Simulation summary

Task: estimate the LAK on r2SCAN geometries result for a Zn atom (bonded to 4 O; 2.79 Å from the defect) at interstitial H (charge -1; as H on metal; nearest metals Ga at 1.8 Å, Zn at 1.8 Å, Zn at 2.8 Å, In at 2.9 Å and Ga at 3.1 Å) in amorphous 1:3:2 indium-gallium-zinc oxide (remark: such values missed their lab check; a learned potential made the glass; usually not the lowest form at this charge).
Answer: ⁶⁷Zn quadrupole coupling C_Q (eQV_zz/h) -16.7 MHz

Q: What does HSE06 on r2SCAN geometries give for a Zn atom (bonded to 4 O at 1.94 to 2.07 Å) in amorphous oxide of Ga and Zn in the atomic ratio 1:5 (quenched, defect-free, sample ID 6) (remark: such values missed their lab check; a learned potential made the glass; the sign means little, as η is near 1)?
A: The ⁶⁷Zn quadrupole coupling C_Q (eQV_zz/h) is -16.6 MHz.

Task: estimate the r2SCAN result for a Zn atom (neighbours O at 1.88, 1.89 and 1.93 Å; nearest metal Ga at 3.07 Å; 2.64 Å from the defect) at an O vacancy (charge +2; the missing O was bonded to 1 In, 1 Ga and 1 Zn; nearest metals Ga at 2.4 Å, In at 2.5 Å, Zn at 2.6 Å, Ga at 2.8 Å and Zn at 3.3 Å) in a-InGaZnO<sub>4</sub> (low density, 5.24 g/cc) (remark: such values missed their lab check; a learned potential made the glass).
Answer: ⁶⁷Zn quadrupole coupling C_Q (eQV_zz/h) 55.7 MHz and η<sub>Q</sub> 0.13

Task: estimate the LAK on r2SCAN geometries result for a Zn atom (with a share of the trapped electrons; neighbours O at 1.94, 2.04 and 2.19 Å; nearest metal Ga at 2.47 Å; 3.65 Å from the defect) at interstitial H (charge -1; as a hydroxyl; nearest metals Zn at 2.5 Å, Ga at 2.5 Å, Zn at 2.6 Å, Zn at 2.7 Å and Zn at 3.0 Å) in amorphous oxide of Ga and Zn in the atomic ratio 1:2 (remark: such values missed their lab check; a learned potential made the glass; metals trap two of the electrons, and in HSE06 such forms are almost never as stable as charge +1; includes a lasting rearrangement of the glass).
Answer: ⁶⁷Zn quadrupole coupling C_Q (eQV_zz/h) -25.4 MHz and η<sub>Q</sub> 0.59

Task: estimate the LAK on r2SCAN geometries result for a Zn atom (bonded to 5 O; to 3 O without the defect; 3.83 Å from the defect) at an O vacancy (charge 0; the missing O was bonded to 2 In and 1 Ga; nearest metals Ga at 1.5 Å, In at 1.7 Å, In at 2.2 Å, Ga at 3.3 Å and Ga at 3.5 Å) in amorphous In-Ga-Zn oxide (In:Ga:Zn = 1:1:2) (remark: such values missed their lab check; a learned potential made the glass).
Answer: ⁶⁷Zn quadrupole coupling C_Q (eQV_zz/h) 26.5 MHz

Q: What does r2SCAN give for a Zn atom (bonded to 4 O at 1.93 to 2.01 Å) in amorphous oxide of In and Zn in the atomic ratio 1:5 (quenched, defect-free, sample ID 5) (remark: such values missed their lab check; a learned potential made the glass)?
A: The ⁶⁷Zn quadrupole coupling C_Q (eQV_zz/h) is -14.3 MHz and the η<sub>Q</sub> is 0.12.

Task: estimate the LAK on r2SCAN geometries result for a Zn atom (bonded to 4 O; 3.61 Å from the defect) at an O vacancy holding one H (charge -1; as H on metal; the missing O was bonded to 1 Ga and 3 Zn; nearest metals Ga at 1.8 Å, Zn at 2.0 Å, Zn at 2.0 Å, Zn at 2.6 Å and In at 3.3 Å) in amorphous 1:3:6 indium-gallium-zinc oxide (remark: such values missed their lab check; a learned potential made the glass; it may ionize in a larger cell; metals trap two of the electrons, and in HSE06 such forms are almost never as stable as charge +1).
Answer: ⁶⁷Zn quadrupole coupling C_Q (eQV_zz/h) 22.8 MHz

Task: estimate the r2SCAN result for a Zn atom (bonded to 4 O; 2.80 Å from the defect) at an O vacancy holding two H (charge 0; as two H on metals; the missing O was bonded to 1 In and 2 Zn; nearest metals Zn at 1.9 Å, In at 2.1 Å, Zn at 2.1 Å, Zn at 2.8 Å and Zn at 3.0 Å) in amorphous 5:1:6 indium-gallium-zinc oxide (remark: such values missed their lab check; a learned potential made the glass; includes a lasting rearrangement of the glass).
Answer: ⁶⁷Zn quadrupole coupling C_Q (eQV_zz/h) 26.5 MHz and η<sub>Q</sub> 0.26

Task: estimate the LAK on r2SCAN geometries result for a Zn atom (bonded to 4 O; 3.43 Å from the defect) at interstitial H (charge -1; as H on metal; nearest metals Ga at 1.6 Å, Ga at 2.5 Å, Zn at 2.7 Å, Ga at 2.8 Å and Zn at 3.0 Å) in amorphous oxide of Ga and Zn in the atomic ratio 1:1 (remark: such values missed their lab check; a learned potential made the glass; usually not the lowest form at this charge; includes a lasting rearrangement of the glass).
Answer: ⁶⁷Zn quadrupole coupling C_Q (eQV_zz/h) 22.4 MHz

Q: What does r2SCAN give for a Zn atom (bonded to 4 O; 2.00 Å from the defect) at an O vacancy (charge +2; the missing O was bonded to 2 In and 2 Zn; nearest metals In at 1.8 Å, Zn at 2.0 Å, Zn at 2.3 Å, In at 3.0 Å and Ga at 3.3 Å) in amorphous 2:3:1 indium-gallium-zinc oxide (remark: such values missed their lab check; a learned potential made the glass)?
A: The ⁶⁷Zn quadrupole coupling C_Q (eQV_zz/h) is 32.7 MHz and the η<sub>Q</sub> is 0.64.

Task: estimate the r2SCAN result for a Zn atom (neighbours O at 1.96, 2.11, 2.15, 2.18 and 2.18 Å; nearest metal Ga at 2.84 Å; 2.64 Å from the defect) at interstitial H (charge +1; as a hydroxyl; nearest metals Zn at 2.4 Å, Ga at 2.4 Å, In at 2.4 Å, Zn at 2.6 Å and In at 2.7 Å) in amorphous 2:1:3 indium-gallium-zinc oxide (remark: such values missed their lab check; a learned potential made the glass; includes a lasting rearrangement of the glass).
Answer: ⁶⁷Zn quadrupole coupling C_Q (eQV_zz/h) 24.4 MHz and η<sub>Q</sub> 0.47

Q: What does LAK on r2SCAN geometries give for a Zn atom (with a share of the trapped electrons; neighbours O at 1.97, 2.03 and 2.11 Å; nearest metal In at 2.71 Å; 2.46 Å from the defect) at an O vacancy holding one H (charge -1; as H on metal; the missing O was bonded to 1 Ga and 3 Zn; nearest metals Zn at 1.7 Å, Ga at 2.1 Å, Zn at 2.5 Å, Zn at 2.8 Å and In at 2.8 Å) in amorphous 2:1:2 indium-gallium-zinc oxide (remark: such values missed their lab check; a learned potential made the glass; it may ionize in a larger cell; metals trap two of the electrons, and in HSE06 such forms are almost never as stable as charge +1)?
A: The ⁶⁷Zn quadrupole coupling C_Q (eQV_zz/h) is 35.1 MHz and the η<sub>Q</sub> is 0.38.

Task: estimate the HSE06 on r2SCAN geometries result for a Zn atom (bonded to 4 O; 3.54 Å from the defect) at an O vacancy holding two H (charge +2; as one H on metal and a hydroxyl; the missing O was bonded to 1 In and 3 Zn; nearest metals Zn at 1.7 Å, In at 1.9 Å, Zn at 2.2 Å, Zn at 2.7 Å and In at 3.3 Å) in amorphous oxide of In and Zn in the atomic ratio 1:2 (remark: such values missed their lab check; a learned potential made the glass).
Answer: ⁶⁷Zn quadrupole coupling C_Q (eQV_zz/h) -18.7 MHz

Q: What does LAK on r2SCAN geometries give for a Zn atom (neighbours O at 1.95, 2.03 and 2.06 Å; H at 1.67 Å; nearest metal In at 3.01 Å; 1.67 Å from the defect) at an O vacancy holding two H (charge +2; as one H on metal and a hydroxyl; the missing O was bonded to 2 In and 1 Zn; nearest metals Zn at 1.8 Å, In at 2.2 Å, In at 2.5 Å, In at 3.4 Å and In at 3.4 Å) in amorphous oxide of In and Zn in the atomic ratio 5:1 (remark: such values missed their lab check; a learned potential made the glass)?
A: The ⁶⁷Zn quadrupole coupling C_Q (eQV_zz/h) is 17.7 MHz and the η<sub>Q</sub> is 0.40.

Task: estimate the LAK on r2SCAN geometries result for a Zn atom (bonded to 4 O; 3.61 Å from the defect) at an O vacancy with one H 3.7 Å away (charge -1; as H on metal; the missing O was bonded to 1 In and 2 Zn; the metals nearest to the vacant site are Zn at 1.7 Å, In at 1.8 Å, Zn at 1.8 Å, Zn at 3.0 Å and In at 3.4 Å) in amorphous In-Zn oxide (In:Zn = 2:1) (remark: such values missed their lab check; a learned potential made the glass; it may ionize in a larger cell; metals trap two of the electrons, and in HSE06 such forms are almost never as stable as charge +1).
Answer: ⁶⁷Zn quadrupole coupling C_Q (eQV_zz/h) 14.1 MHz

Task: estimate the r2SCAN result for a Zn atom (bonded to 5 O; 3.98 Å from the defect) at interstitial H (charge -1; as H on metal; nearest metals Ga at 1.6 Å, Zn at 2.1 Å, In at 2.8 Å, Zn at 3.0 Å and Zn at 3.2 Å) in amorphous In-Ga-Zn oxide (In:Ga:Zn = 1:2:1) (remark: such values missed their lab check; a learned potential made the glass; usually not the lowest form at this charge).
Answer: ⁶⁷Zn quadrupole coupling C_Q (eQV_zz/h) -24.7 MHz and η<sub>Q</sub> 0.44

Q: What does LAK on r2SCAN geometries give for a Zn atom (bonded to 4 O; 3.65 Å from the defect) (the higher in coupling of 2 such) at an O vacancy (charge 0; the missing O was bonded to 1 In and 2 Zn; nearest metals Zn at 1.4 Å, Zn at 1.7 Å, In at 1.9 Å, Zn at 3.4 Å and Zn at 3.5 Å) in amorphous In-Zn oxide (In:Zn = 1:1) (remark: such values missed their lab check; a learned potential made the glass)?
A: The ⁶⁷Zn quadrupole coupling C_Q (eQV_zz/h) is 25.7 MHz.

Q: What does LAK on r2SCAN geometries give for a Zn atom (bonded to 4 O; 3.76 Å from the defect) at an O vacancy (charge 0; the missing O was bonded to 1 In and 3 Zn; nearest metals Zn at 1.5 Å, Zn at 1.5 Å, In at 2.1 Å, Zn at 2.5 Å and Zn at 3.0 Å) in amorphous oxide of In and Zn in the atomic ratio 1:3 (remark: such values missed their lab check; a learned potential made the glass; it may ionize in a larger cell)?
A: The ⁶⁷Zn quadrupole coupling C_Q (eQV_zz/h) is 17.7 MHz.

Task: estimate the HSE06 on r2SCAN geometries result for a Zn atom (bonded to 5 O; 3.14 Å from the defect) at an O vacancy (charge +2; the missing O was bonded to 3 Ga; nearest metals Ga at 2.2 Å, Ga at 2.5 Å, Ga at 2.6 Å, Ga at 3.1 Å and Zn at 3.1 Å) in amorphous oxide of Ga and Zn in the atomic ratio 5:1 (remark: such values missed their lab check; a learned potential made the glass).
Answer: ⁶⁷Zn quadrupole coupling C_Q (eQV_zz/h) 9.4 MHz

Task: estimate the r2SCAN result for a Zn atom (bonded to 4 O at 1.90 to 2.19 Å) in amorphous 1:4:1 indium-gallium-zinc oxide (quenched, defect-free, sample ID 7) (remark: such values missed their lab check; a learned potential made the glass).
Answer: ⁶⁷Zn quadrupole coupling C_Q (eQV_zz/h) 37.4 MHz and η<sub>Q</sub> 0.41